formula  space group  system  theory  remark  result
orthorhombic MgYNO  Pca21, no. 29  with the lattice vectors of MgLaNO  PBEsol  -  electron effective mass 0.37 mₑ
orthorhombic Cu2GeSeTe2  Cmc21, no. 36  -  BEEF-vdW  doubtful: it includes the strain energy of another functional's geometry  formation energy from the elements -0.10 eV atom⁻¹
hexagonal Zr3IrCoNiAl3  P-62m, no. 189  -  vdW-DF-C09  doubtful: it includes the strain energy of another functional's geometry  formation energy from the elements -0.74 eV atom⁻¹
rhombohedral Ta2MoSi5C8  R3m, no. 160  -  PBEsol  -  formation energy from the elements 0.07 eV atom⁻¹
hexagonal Ti2TeSe  P-6m2, no. 187  -  BEEF-vdW  -  DOS within ~0.2 eV of EF 0.686 states/eV per atom; avg. Fermi velocity vF 1.967 10⁵ m/s
monoclinic ZrTaSnTe6  Cm, no. 8  -  rVV10  -  lowest ω_opt(Γ) (< 0 if imaginary) 36.75 1/cm
cubic NbInF3  Pm-3m, no. 221  -  PBEsol  doubtful: a missing or small moment may come from starting with too little spin, or none  DOS within ~0.4 eV of EF 1.068 states/eV per atom
rhombohedral Al6NAs5  R3, no. 146  -  PBEsol  -  transverse elastic wave velocity in the polycrystal 3.343 km/s; elastic Debye temperature θD 408.0 K